Simulation summary

r²SCAN+rVV10 gives Pnnm FeSe2(010) on Ia-3 Sc2O3(110) a W_sep of 1.08 J m-2, a minimum interfacial distance of 2.11 Å and an interface dipole potential of 1.66 eV.